According to r²SCAN+D3(BJ)+SOC, ZrNbSb (I4/mmm) (+2% biaxial strain in the (100) plane) has a mean atomic volume of 21.0 Å³ per atom.
According to hybrid DFT (HSE06), Ca$_2$MgY$_3$Te$_3$Se$_3$ (Cm, No. 8) has a mean atomic volume of 26.6 Å³ per atom.
At the DFT (PBEsol) level, InGaSe2 (C2/c) (remark: doubtful: this method may have relaxed the cell to another structure than the given one) shows a mean atomic volume of 24.6 Å³ per atom.
At the DFT (r2SCAN) level, TaNi$_2$Si$_2$ (Fmmm, No. 69) shows a mean atomic volume of 12.7 Å³ per atom.
At the MACE-MPA-0 (machine-learned potential) level, AgCu$_2$Ga (P4/mmm, No. 123) shows a mean atomic volume of 14.3 Å³ per atom.
According to r²SCAN+D3(BJ)-ATM, BaCd$_2$O$_3$ (Immm, No. 71) has a mean atomic volume of 15.9 Å³ per atom.
At the MS1 level, Ti$_7$InN$_2$ (Fm$\bar{3}$m, No. 225) shows a mean atomic volume of 14.6 Å³ per atom.
At the DFT (r2SCAN) level, ScIrGa$_2$ (Cmcm, No. 63) (-1.5% uniaxial strain parallel to [010]) shows a mean atomic volume of 16.6 Å³ per atom.
According to CHGNet 0.3.0+D3(BJ) (machine-learned potential), BaNiF$_6$ (R$\bar{3}$, No. 148) has a mean atomic volume of 14.2 Å³ per atom.
According to mBEEF, CaLaCoGa (F$\bar{4}$3m, No. 216) (remark: not the ground state) has a mean atomic volume of 24.7 Å³ per atom.
At the hybrid DFT (HSE06) level, AlGaPN (I$\bar{4}$m2, No. 119) shows a mean atomic volume of 12.8 Å³ per atom.
At the DFT (PBEsol) level, Cs2AuCdI (P4/nmm) (at 4 GPa) shows a mean atomic volume of 33.2 Å³ per atom.
At the DFT (r2SCAN) level, Cs3TaS2Se2 (Fmm2) (+1% biaxial strain in the (001) plane) shows a mean atomic volume of 40.1 Å³ per atom.
At the hybrid DFT (HSE06) level, FePt2Zr (No. 12) shows a mean atomic volume of 15.9 Å³ per atom.
At the PET-OMAD-S (machine-learned potential) level, Sc$_2$Ni$_2$Ge (Immm, No. 71) shows a mean atomic volume of 15.4 Å³ per atom.
According to rVV10, NaZnCl$_3$ (Cmc2$_1$, No. 36) has a mean atomic volume of 24.5 Å³ per atom.